DFT results

| Formula | Space group | Theory | Remark | Result |
|---|---|---|---|---|
| Sc4FeRu3 | Im-3m | MS0 | doubtful | ΔE_f -0.4 eV/atom |
| MgCd2SeSTe | Cm, #8 | DFT-PBEsol | - | maximum zone-centre vibrational frequency of the computational cell 330.3 cm⁻¹; ΔE_mix vs. Imm2 MgCd2S2Te and Imm2 MgCd2Se2Te 1.161 meV atom⁻¹ |